Simulation summary

* Mg$_2$ZrIr$_3$ (010) in Cmmm, 13.4 Å slab: r²SCAN WF 4.5 eV
* FeIrCo$_4$ in Pmmm: r²SCAN (remark: not the ground state) N(E) within ~0.4 eV of E$_F$ 0.851 states/eV per atom, spin polarization ratio near the Fermi energy -53.61 %, largest atomic spin magnetic moment 2.966 Bohr magnetons
* MgPdGa in Pnma: r2SCAN+rVV10+SOC (remark: doubtful: it includes the strain energy of another functional's geometry) formation energy per atom -0.6 eV per atom
* WCo2Al in P4/mmm, Ti substituting for W, 1 in 8: PBEsol N(E) within ~0.4 eV of E$_F$ 0.577 states/eV per atom
* BaGaSbF (100) in P4/nmm, 9.6 Å slab: HSE06 calculated E$_g$ (direct) 0.999 eV
* Pt$_7$Sb in Fm$\bar{3}$m, neutral Pt-site vacancy (VPt) (next to 12 Pt), supercell size: 32 atoms, chemical potential limit: Pt-rich: r²SCAN formation energy 0.9 eV
* Rh$_8$Ni (001) in I4/mmm, 7.5 Å slab: HSE06 (remark: doubtful: it includes the strain energy of another functional's geometry) surface energy σ 2.6 J/m2
* Co$_3$Zn$_2$Ge$_2$ in R$\bar{3}$m, substitutional Rh on the Co site (RhCo) (11-fold site), substitution level 1/12: r²SCAN unit-cell edge length a 3.993 Å, c-axis length 19.48 Å, average nearest-neighbor distance at the 11-coordinate dopant site 2.590 Å, relative change in mean atomic volume 1.640 %
* CuHfP$_2$ in P4/nmm, substitutional Ag on the Cu site (AgCu), substitution level 1/8: r2SCAN+rVV10 N(E) within ~0.4 eV of E$_F$ 0.255 states/eV per atom
* Ag$_3$Cu$_4$ in R3, substitutional Pd on the Cu site (PdCu) (site 1 of 2), substitution level 1/16: r²SCAN unit-cell edge length a 7.173 Å, c-axis length 6.674 Å, average nearest-neighbor distance at the 12-coordinate dopant site 2.737 Å, relative change in mean atomic volume 0.833 %
* ZrSHBr in R3m, atomically thin sheet, 4-layer-thick film: r2SCAN+D3(BJ)-ATM (remark: doubtful) electron affinity 7.0 eV
* Zr2N2O in Immm, V substituting for Zr, under +3% of biaxial strain in the (100) plane (on the ordered crystal's own axes), 10% V: PBEsol+U cell spin magnetic moment 1 Bohr magnetons, largest atomic spin magnetic moment 0.991 Bohr magnetons
* ordered Cd$_{0.6}$Zn$_{0.4}$Se$_{0.6}$Te$_{0.2}$S$_{0.2}$ in Cm: HSE06 calculated band gap E$_g$ 1.3 eV
* Ta$_2$WTeS$_5$ in Cm: rev-vdW-DF2 (remark: doubtful: the cell and its end members may not have kept one structure) alloy formation enthalpy from the C2/m parent compounds Ta$_2$WTe$_6$ and Ta$_2$WS$_6$ -3.662 meV/atom
* Ca$_3$AuSn$_3$Ge$_2$ (10$\bar{1}$0) in P$\bar{6}$2m, 6.5 Å slab: PET-OMAD-S (machine-learned potential) surface energy σ 0.6 J/m2
* In$_6$AlP$_7$ in C2, substitutional Si on the In site (SiIn) (site 3 of 3), substitution level 1/12: PBEsol (remark: doubtful: it relaxed to a cell whose proportions differ from the given one's by over 8%) substitution energy 1.1 eV
* SiSbTe₃ in R-3: HSE06+D3(BJ) median optical transition energy 2.952 eV
* RhPd$_3$As$_8$ in R$\bar{3}$: HSE06 N(E) within ~0.4 eV of E$_F$ 0.272 states/eV per atom
* Zr$_4$NbNi$_5$Sn$_5$ in R3m, substitutional Ge on the Sn site (GeSn) (site 5 of 5), substitution level 1/15: PET-MAD-S 1.6 (machine-learned potential) substitution energy -0.1 eV
* TlP$_5$ in Pmc2$_1$, substitutional S on the P site (SP) (site 4 of 8), substitution level 1/20: PET-OMat-S (machine-learned potential) substitution energy -0.3 eV
* RuRh$_2$NiAl$_4$ (110) in P4mm, 10.5 Å slab: r2SCAN+rVV10 WF 4.9 eV
* BaPtAuBi$_2$ in P2$_1$/m: r²SCAN volume per atom 28 Å^3/atom
* B$_2$NP (11$\bar{2}$0) in R3m, 5.8 Å slab: HSE06 calculated band gap E$_g$ 1.6 eV
* MnCoNi2 in I4/mmm, (100) surface, 5.2 Å film: PBEsol ⟨d$_{NN}$⟩ 2.430 Å, distance between the top and bottom atomic planes of the slab 3.604 Å, closest atom–atom distance 2.398 Å
* V$_2$O$_5$ in P2$_1$/c, atomically thin sheet, 2-layer-thick film: LDA+U ionization potential 8.9 eV
* ordered W$_{0.5}$Mo$_{0.5}$Se$_{0.5}$Te$_{1.5}$, substitutional Bi on the Te site (BiTe) (site 1 of 3) in a sheet, substitution level 1/18: WC (remark: doubtful) WF 5.1 eV
* Cs2Rh2NiS4, (110) film, about 8 Å thick (on the ordered crystal's own axes), with O for the outermost S: PBEsol ⟨d$_{NN}$⟩ 2.242 Å, z$_{max}$ − z$_{min}$ of the atomic positions 6.542 Å, nearest-neighbour separation between a substitutional atom and the host film 1.844 Å
* Li$_5$IrO$_4$ in C2/m, neutral interstitial H ($\mathrm{H_{i}}$), supercell size: 30 atoms, reference: pure elements: MACE-MPA-0 (machine-learned potential) formation energy -0.3 eV
* La$_2$Pd$_4$ZnAl$_3$ in C222, substitutional Ge on the Al site (GeAl) (4-fold site), substitution level 1/9: r²SCAN unit-cell edge length a 6.136 Å, b lattice parameter 6.457 Å, c-axis length 9.908 Å, average nearest-neighbor distance at the 4-coordinate dopant site 2.574 Å, relative change in mean atomic volume -0.188 %
* VCo$_6$Ge$_6$ (10$\bar{1}$1) in P6/mmm, 3.7 Å slab: PBEsol N(E) within ~0.2 eV of E$_F$ 1.222 states/eV per atom, spin polarization ratio near the Fermi energy -19.37 %, largest atomic spin magnetic moment 1.782 Bohr magnetons
* CsTe2O6 in Fd-3m, neutral Te vacancy, 36-atom cell: PBEsol N(E) within ~0.4 eV of E$_F$ 0.525 states/eV per atom
* ordered Mg$_{0.8}$Zn$_{0.2}$In (101) in P4/mmm, 12.6 Å slab: HSE06 WF 3.8 eV